First-principles data

## CaLa2Ni8Pt (R-3m)
DFT (r2SCAN) results
nearest neighbours (Ni–Ni): 2.39 Å
nearest neighbours (Ni–Pt): 2.71 Å
nearest neighbours (Ca–Ni): 2.90 Å
nearest neighbours (La–Ni): 2.90 Å

## Cr2NiIr (Pmm2)
DFT (r2SCAN) results
nearest neighbours (Cr–Ni): 2.58 Å
nearest neighbours (Cr–Ir): 2.60 Å

## K3In3SnS8 (R-3m)
r2SCAN+rVV10 results
nearest neighbours (Sn–S): 2.59 Å
nearest neighbours (In–S): 2.63 Å
nearest neighbours (K–S): 3.15 Å

## LaPd2H3 (Cc)
DFT (r2SCAN) results
nearest neighbours (Pd–H): 1.77 Å
nearest neighbours (La–H): 2.63 Å

## tetragonal Al2 Mg1 S4 (I-4, no. 82)
DFT (r2SCAN) results
nearest neighbours (Al–S): 2.26 Å
nearest neighbours (Mg–S): 2.46 Å

## Tl2GaCrCl6 (P-1)
r2SCAN+U+rVV10 results
nearest neighbours (Cr–Cl): 2.36 Å
nearest neighbours (Ga–Cl): 2.74 Å
nearest neighbours (Tl–Cl): 3.26 Å

## hexagonal Ni3 Pd1 (P6₃/mmc, no. 194)
DFT (r2SCAN) results
nearest neighbours (Ni–Ni): 2.47 Å
nearest neighbours (Ni–Pd): 2.54 Å

## monoclinic Cl6 Cu2 K2 Mn1 (C2/m, no. 12)
r2SCAN+U+rVV10 results
nearest neighbours (Cu–Cl): 2.21 Å
nearest neighbours (Mn–Cl): 2.52 Å
nearest neighbours (K–Cl): 3.09 Å

## La5SbSe4 (Immm)
r2SCAN+rVV10 results
nearest neighbours (La–Se): 3.04 Å
nearest neighbours (La–Sb): 3.09 Å

## tetragonal Ag2 Ba1 Sb2 (I4/mmm, no. 139)
r2SCAN+rVV10 results
nearest neighbours (Ag–Sb): 2.83 Å
nearest neighbours (Ba–Sb): 3.69 Å

## Mn2Co (Pnma)
DFT (r2SCAN) results
nearest neighbours (Mn–Co): 2.47 Å

## monoclinic Al1 B1 H5 N1 O9 P2 (P2₁/c, no. 14)
DFT (r2SCAN) results
nearest neighbours (H–O): 0.96 Å
nearest neighbours (N–H): 1.02 Å
nearest neighbours (B–O): 1.45 Å
nearest neighbours (P–O): 1.51 Å
nearest neighbours (Al–O): 1.85 Å

## hexagonal In1 Mg4 Pt2 Si1 (P-6m2, no. 187)
DFT (r2SCAN) results
nearest neighbours (Pt–In): 2.57 Å
nearest neighbours (Pt–Si): 2.57 Å
nearest neighbours (Mg–Pt): 2.81 Å

## monoclinic C₁₁H₁₁ClFeSi (Cc, no. 9)
r2SCAN+rVV10 results
nearest neighbours (C–H): 1.08 Å
nearest neighbours (C–C): 1.42 Å
nearest neighbours (Si–C): 1.84 Å
nearest neighbours (Fe–C): 2.00 Å
nearest neighbours (Si–Cl): 2.08 Å

## tetragonal Cu1 Ni1 Si2 Y1 (I-4m2, no. 119)
DFT (r2SCAN) results
nearest neighbours (Cu–Si): 2.33 Å
nearest neighbours (Ni–Si): 2.33 Å
nearest neighbours (Y–Si): 3.04 Å

## tetragonal Ge4 Mg1 Ni15 (P4/mmm, no. 123)
DFT (r2SCAN) results
nearest neighbours (Ni–Ge): 2.47 Å
nearest neighbours (Ni–Ni): 2.48 Å
nearest neighbours (Mg–Ni): 2.51 Å

## triclinic Li₇CmO₆ (P1, no. 1)
DFT (r2SCAN) results
nearest neighbours (Li–O): 1.84 Å
nearest neighbours (Cm–O): 2.09 Å

## orthorhombic Ni2 Si3 Sr1 (Cmcm, no. 63)
DFT (r2SCAN) results
nearest neighbours (Ni–Si): 2.34 Å
nearest neighbours (Sr–Si): 3.16 Å

## tetragonal Ni1 Si2 Ti2 (P4/mbm, no. 127)
DFT (r2SCAN) results
nearest neighbours (Ni–Si): 2.31 Å
nearest neighbours (Ti–Si): 2.53 Å

## orthorhombic In1 Mg5 Rh6 (Immm, no. 71)
DFT (r2SCAN) results
nearest neighbours (Mg–Rh): 2.67 Å
nearest neighbours (Rh–In): 2.71 Å

## monoclinic Al3 Ca2 Cu2 (C2/m, no. 12)
DFT (r2SCAN) results
nearest neighbours (Cu–Al): 2.48 Å
nearest neighbours (Ca–Cu): 2.94 Å

## ScMgPdIn (F-43m)
DFT (r2SCAN) results
nearest neighbours (Mg–In): 2.89 Å
nearest neighbours (Sc–Mg): 2.89 Å
nearest neighbours (Sc–Pd): 2.89 Å

## orthorhombic C1 Ti2 (Pnma, no. 62)
DFT (r2SCAN) results
nearest neighbours (Ti–C): 2.10 Å

## tetragonal In1 La2 Zn7 (P-4m2, no. 115)
DFT (r2SCAN) results
nearest neighbours (Zn–Zn): 2.46 Å
nearest neighbours (Zn–In): 2.67 Å
nearest neighbours (La–Zn): 3.32 Å

## tetragonal B2 Ge1 Mg2 Rh5 (P4/mbm, no. 127)
DFT (r2SCAN) results
nearest neighbours (Rh–B): 2.15 Å
nearest neighbours (Rh–Ge): 2.56 Å
nearest neighbours (Mg–B): 2.65 Å

## orthorhombic Cm₃AsS₂ (Immm, no. 71)
DFT (r2SCAN) results
nearest neighbours (Cm–S): 2.86 Å
nearest neighbours (Cm–As): 2.87 Å

## monoclinic O6 Sb1 Y1 Yb2 (P2₁/c, no. 14)
DFT (r2SCAN) results
nearest neighbours (Sb–O): 2.01 Å
nearest neighbours (Y–O): 2.24 Å
nearest neighbours (Yb–O): 2.31 Å

## monoclinic Cd1 Cl4 Li1 Rb1 (P2₁/m, no. 11)
r2SCAN+rVV10 results
nearest neighbours (Li–Cl): 2.26 Å
nearest neighbours (Cd–Cl): 2.49 Å
nearest neighbours (Rb–Cl): 3.13 Å

## orthorhombic La5 Ni1 Zn2 (Pbam, no. 55)
DFT (r2SCAN) results
nearest neighbours (La–Ni): 2.52 Å
nearest neighbours (La–Zn): 3.07 Å

## monoclinic Fe1 Nb1 Ti3 (C2/m, no. 12)
DFT (r2SCAN) results
nearest neighbours (Ti–Fe): 2.48 Å
nearest neighbours (Fe–Fe): 2.49 Å
nearest neighbours (Ti–Nb): 2.77 Å

## rhombohedral ordered LiHg₀.₅Cd₀.₅I₃ (R3, no. 146)
r2SCAN+rVV10 results
nearest neighbours (Hg–I): 2.75 Å
nearest neighbours (Li–I): 2.82 Å
nearest neighbours (Cd–I): 2.84 Å

## tetragonal Co2 Ga3 Pd1 (P4/mmm, no. 123)
DFT (r2SCAN) results
nearest neighbours (Co–Ga): 2.46 Å
nearest neighbours (Pd–Ga): 2.66 Å